Compound & Symmetry & Case & Method & Remark & Result \\
\hline
V$_{2}$PtSi$_{2}$(100) slab & P4/mbm, tetragonal & 6.2 Å thick & r2SCAN meta-GGA & - & γ$_{surf}$ 2.3 J m⁻² \\
Mn$_{4}$Pt$_{2}$CuAg & C222, orthorhombic & - & vdW-DF & not the ground state; doubtful: it includes the strain energy of another functional's geometry & Mn$_{2}$PtCu–Mn$_{2}$PtAg mixing energy (I$\bar{4}$m2 endmembers as reference) 10.52 meV/atom \\
Ni$_{2}$H & P$\bar{3}$m1, trigonal & neutral interstitial C (C$_{\mathrm{i}}$), Ni-rich environment, 27 atoms per supercell & SevenNet-0 (machine-learned potential) & - & formation energy 0.5 eV \\
Sc$_{4}$ZrCu & P4/mmm, tetragonal & neutral Cu self-interstitial (Cu$_{\mathrm{i}}$), 24-atom host supercell, chemical potentials taken from the elemental phases & DFT (PBEsol) & - & formation energy 0.7 eV \\
BaSr & P-3m1 & (10-10) surface, 3.7 Å film & WC & doubtful & density of electronic states g(E) within roughly 0.2 eV on either side of the Fermi level 2.529 states/eV per atom \\
SbSe$_{2}$ & C2/m, monoclinic & 2D slab, 1L nanosheet & HSE06+D3 & - & valence band maximum below the vacuum level 5.5 eV \\
Ni2SnAs & Pmmn & In substituting for Sn, 1 in 8 & N12 & - & substitution energy E$_{sub}$ 0.3 eV \\
YMnVSi$_{2}$ & I$\bar{4}$m2, tetragonal & neutral Mn on the vanadium site (Mn$_{\mathrm{V}}$), supercell of 25 atoms & DFT-LDA & doubtful & density of electronic states g(E) within roughly 0.4 eV on either side of the Fermi level 0.676 states/eV per atom; spin polarization near the Fermi level -7.47 %; total magnetic moment per cell 9.333 μB; maximum local spin moment 2.826 μB \\